| Crystal | System | Functional | Remark | Result |
|---|---|---|---|---|
| splitting of surface-bound Si₂H₆ into 2 surface-bound SiH₃ fragments on molybdenum(110) with a pre-existing oxygen coverage of 8.0 atoms per nm² | 1.12 nm² of surface per periodic cell | harmonic transition-state theory on r²SCAN+rVV10//rev-vdW-DF2 | the same calculation in rev-vdW-DF2 missed its lab check on clean surfaces' barriers; the layer rearranges into a higher form than its reference, and a lower one may exist; an adsorbed state may be short-lived | log10 of the backward rate constant in site⁻¹ s⁻¹ at 300 °C and unit coverages 3.6 |
| surface reaction cyclo[CH₂CH₂CH₂CH₂CH₂](ads) → cyclo[CH₂CH₂CH₂CH₂CH](ads) + H(ads) on tetragonal MoSi₂(112) (Si termination) | - | harmonic transition-state theory on RPBE//rev-vdW-DF2 | - | log10 of the backward rate constant in site⁻¹ s⁻¹ at 300 °C and unit coverages -4.9; log10 of the reaction probability per incident gas molecule at 300 °C -17.7 |